Computed values

Calculations on a shorted FeCAP made of (001)-oriented Pca21 HfO₂ and (111)-oriented, titanium-terminated TiN electrodes (monodomain film of 10 cation layers, rocksalt TiN electrodes strained to the film lattice, sharp interfaces, P relative to cubic fluorite) with PBEsol with a finer k-mesh on r2SCAN+rVV10 geometries (remark: the same calculation in HSE06 missed its lab check) yield an electron barrier (interface that the polarization points away from) of 1.00 eV, an electron barrier (interface that the polarization points toward) of 1.09 eV, a hole barrier (interface that the polarization points away from) of 3.38 eV and a hole barrier (interface that the polarization points toward) of 3.30 eV.

With HSE06 band edges on the r2SCAN+rVV10 line-up, we obtain for a wurtzite-phase Al₀.₆₇Sc₀.₃₃N (0001) layer between two grounded Ti-terminated TiN (111) contacts (8 cation planes thick, ordered alloy with zigzag chains of the rarer cation, rock-salt TiN strained to fit the film, single domain, with Mg in place of all the outermost cations at its top interface, polarized away from the top interface) (remark: this method missed its lab check; the electrode is strained by up to 5.6%) an electron barrier (interface that the polarization points away from) of 1.96 eV, an electron barrier (interface that the polarization points toward) of 2.08 eV, a hole barrier (interface that the polarization points away from) of 2.28 eV and a hole barrier (interface that the polarization points toward) of 2.15 eV.

With HSE06 band edges on the r2SCAN+rVV10 line-up, we obtain for a ferroelectric Pca2_1 ZrO₂(111) film sandwiched between Ru(0001) electrodes under short-circuit conditions (6 cation planes thick, hcp Ru strained to fit the film, abrupt single-domain model, polarization counted from cubic fluorite, with 1/2 F added for each outermost cation at its top interface, polarized toward the top interface) (remark: this method missed its lab check; rough, as the potential in the film isn't linear; the film became distorted at an interface) an electron barrier (interface that the polarization points away from) of 2.16 eV, an electron barrier (interface that the polarization points toward) of 2.37 eV, a hole barrier (interface that the polarization points away from) of 3.45 eV and a hole barrier (interface that the polarization points toward) of 3.23 eV.

With PBEsol with a finer k-mesh on r2SCAN+rVV10 geometries, we obtain for a wurtzite Al₀.₈₆B₀.₁₄N(0001) capacitor with Mo-terminated MoN(0001) electrodes under short-circuit boundary conditions (t = 8 cation planes, ordered alloy with the scarcer cation in zigzag chains, MoN (NiAs structure) with in-plane lattice set to the film's, uniformly polarized) (remark: the same calculation in HSE06 missed its lab check; the electrode is strained by up to 6.4%; an interface reacted) an electron barrier (interface that the polarization points away from) of 1.97 eV, an electron barrier (interface that the polarization points toward) of 2.16 eV, a hole barrier (interface that the polarization points away from) of 2.45 eV and a hole barrier (interface that the polarization points toward) of 2.26 eV.

With HSE06 band edges on the r2SCAN+rVV10 line-up, we obtain for a ferroelectric Pca2_1 Hf₀.₅Zr₀.₅O₂(111) film sandwiched between Ru(0001) electrodes under short-circuit conditions (6 cation planes thick, ordered alloy, hcp Ru strained to fit the film, abrupt single-domain model, polarization counted from cubic fluorite, with Sc in place of all the outermost cations and 1/2 O removed for each outermost cation at its top interface, polarized toward the top interface) (remark: this method missed its lab check) an electron barrier (interface that the polarization points away from) of 2.23 eV, an electron barrier (interface that the polarization points toward) of 2.54 eV, a hole barrier (interface that the polarization points away from) of 3.49 eV and a hole barrier (interface that the polarization points toward) of 3.17 eV.

Calculations on a wurtzite-phase AlN (0001) layer between two grounded Ti-terminated TiN (111) contacts (8 cation planes thick, rock-salt TiN strained to fit the film, abrupt single-domain model, with 2/3 N added for each outermost cation at its top interface, polarized away from the top interface) with HSE06 band edges on the r2SCAN+rVV10 line-up (remark: this method missed its lab check; an electrode reconstructed) yield an electron barrier (interface that the polarization points away from) of 3.23 eV, an electron barrier (interface that the polarization points toward) of 2.63 eV, a hole barrier (interface that the polarization points away from) of 2.42 eV and a hole barrier (interface that the polarization points toward) of 3.02 eV.

With RPBE on r2SCAN+rVV10 geometries, we obtain for a ferroelectric Pca2_1 Hf₀.₅Zr₀.₅O₂(001) film sandwiched between W(110) electrodes under short-circuit conditions (8 cation planes thick, ordered alloy, bcc W strained to fit the film, abrupt single-domain model, polarization counted from cubic fluorite, with Zr in place of all the outermost cations at its top interface, polarized away from the top interface) (remark: the same calculation in HSE06 missed its lab check) an electron barrier (interface that the polarization points away from) of 1.42 eV, an electron barrier (interface that the polarization points toward) of 1.83 eV, a hole barrier (interface that the polarization points away from) of 2.75 eV and a hole barrier (interface that the polarization points toward) of 2.33 eV.

Calculations on a shorted capacitor of polar (Pca21) Hf0.5Zr0.5O2 (001) between Si-ended CoSi2(001) electrodes (8 cation planes thick, ordered alloy, fluorite-type CoSi2 strained to fit the film, abrupt single-domain model, polarization counted from cubic fluorite, with 1/2 O added and 1/2 H added for each outermost cation at its top interface, polarized toward the top interface) with PBEsol on r2SCAN+rVV10 geometries (remark: the same calculation in HSE06 missed its lab check; the electrode is strained by up to 5.1%; an electrode reconstructed; electrons in the film probably pin an interface's barrier) yield an electron barrier (interface that the polarization points away from) of 1.16 eV, an electron barrier (interface that the polarization points toward) of 0.36 eV, a hole barrier (interface that the polarization points away from) of 2.85 eV and a hole barrier (interface that the polarization points toward) of 3.65 eV.

Calculations on a shorted FeCAP made of (001)-oriented Pca21 Hf₀.₅Zr₀.₅O₂ and (111)-oriented, titanium-terminated TiN electrodes (t = 8 cation planes, cation-ordered alloy, rock-salt TiN strained to lattice-match the film, sharp single-domain model, P measured from the cubic fluorite phase, Pt substituted for the electrode metal in its first plane at the top interface, P directed away from the top interface) with PBEsol on r2SCAN+rVV10 geometries (remark: the same calculation in HSE06 missed its lab check; an electrode reconstructed; the film became distorted at an interface) yield an electron barrier (interface that the polarization points away from) of 2.30 eV, an electron barrier (interface that the polarization points toward) of 0.44 eV, a hole barrier (interface that the polarization points away from) of 1.70 eV and a hole barrier (interface that the polarization points toward) of 3.57 eV.

With LDA on r2SCAN+rVV10 geometries, we obtain for the Cu(111)/w-Al₀.₈₆B₀.₁₄N(0001)/Cu(111) capacitor in short circuit (8-cation-layer monodomain film, zigzag-chain ordering of the minority cation, abrupt interfaces, face-centered cubic copper strained to match) (remark: the same calculation in HSE06 missed its lab check; the electrode is strained by up to 6.1%) an electron barrier (interface that the polarization points away from) of 3.31 eV, an electron barrier (interface that the polarization points toward) of 2.71 eV, a hole barrier (interface that the polarization points away from) of 1.22 eV and a hole barrier (interface that the polarization points toward) of 1.82 eV.

Calculations on a ferroelectric Pca2_1 HfO₂(111) film sandwiched between Ru(0001) electrodes under short-circuit conditions (6 cation planes thick, hcp Ru strained to fit the film, abrupt single-domain model, polarization counted from cubic fluorite, with 1/2 N added for each outermost cation at its top interface, polarized toward the top interface) with PBEsol with a finer k-mesh on r2SCAN+rVV10 geometries (remark: the same calculation in HSE06 missed its lab check) yield an electron barrier (interface that the polarization points away from) of 1.88 eV, an electron barrier (interface that the polarization points toward) of 2.22 eV, a hole barrier (interface that the polarization points away from) of 2.52 eV and a hole barrier (interface that the polarization points toward) of 2.18 eV.

With RPBE on r2SCAN+rVV10 geometries, we obtain for a shorted FeCAP made of (001)-oriented Pca21 Hf₀.₅Zr₀.₅O₂ and (111)-oriented, tantalum-terminated TaN electrodes (8 cation planes thick, ordered alloy, rock-salt TaN strained to fit the film, abrupt single-domain model, polarization counted from cubic fluorite, with 1/2 O added and 1/2 H added for each outermost cation at its top interface, polarized toward the top interface) (remark: the same calculation in HSE06 missed its lab check; an electrode reconstructed) an electron barrier (interface that the polarization points away from) of 0.86 eV, an electron barrier (interface that the polarization points toward) of 1.18 eV, a hole barrier (interface that the polarization points away from) of 3.29 eV and a hole barrier (interface that the polarization points toward) of 2.97 eV.

Calculations on the Pt(111)/w-AlN(0001)/Pt(111) capacitor in short circuit (8 cation planes thick, fcc Pt strained to fit the film, abrupt single-domain model, with 1/3 H added for each outermost cation at its top interface, polarized away from the top interface) with PBEsol on r2SCAN+rVV10 geometries (remark: the same calculation in HSE06 missed its lab check; an electrode reconstructed) yield an electron barrier (interface that the polarization points away from) of 2.88 eV, an electron barrier (interface that the polarization points toward) of 2.96 eV, a hole barrier (interface that the polarization points away from) of 1.35 eV and a hole barrier (interface that the polarization points toward) of 1.26 eV.

With RPBE on r2SCAN+rVV10 geometries, we obtain for a shorted FeCAP made of (001)-oriented Pca21 ZrO₂ and (0001)-oriented, titanium-terminated TiB₂ electrodes (sharp-interface monodomain model, 8 cation planes, TiB₂ (AlB₂ prototype) strained to the film's in-plane cell, cubic fluorite reference for P) (remark: the same calculation in HSE06 missed its lab check; the film became distorted at an interface) an electron barrier (interface that the polarization points away from) of 0.68 eV, an electron barrier (interface that the polarization points toward) of 0.33 eV, a hole barrier (interface that the polarization points away from) of 3.26 eV and a hole barrier (interface that the polarization points toward) of 3.61 eV.

With TASK on r2SCAN+rVV10 geometries, we obtain for a shorted capacitor of polar (Pca21) Hf0.5Zr0.5O2 (001) between RuAl(110) electrodes (8 cation planes thick, ordered alloy, CsCl-type RuAl strained to fit the film, abrupt single-domain model, polarization counted from cubic fluorite, with 1/2 O removed for each outermost cation at its top interface, polarized away from the top interface) (remark: the same calculation in HSE06 missed its lab check) an electron barrier (interface that the polarization points away from) of 1.76 eV, an electron barrier (interface that the polarization points toward) of 2.14 eV, a hole barrier (interface that the polarization points away from) of 3.59 eV and a hole barrier (interface that the polarization points toward) of 3.21 eV.

With RPBE on r2SCAN+rVV10 geometries, we obtain for a shorted FeCAP made of (001)-oriented Pca21 Hf₀.₅Zr₀.₅O₂ and (100)-oriented, oxygen-terminated IrO₂ electrodes (10 cation planes thick, ordered alloy, rutile IrO2 strained to fit the film, abrupt single-domain model, polarization counted from cubic fluorite) (remark: the same calculation in HSE06 missed its lab check; the film became distorted at an interface) an electron barrier (interface that the polarization points away from) of 3.26 eV, an electron barrier (interface that the polarization points toward) of 1.36 eV, a hole barrier (interface that the polarization points away from) of 0.87 eV and a hole barrier (interface that the polarization points toward) of 2.77 eV.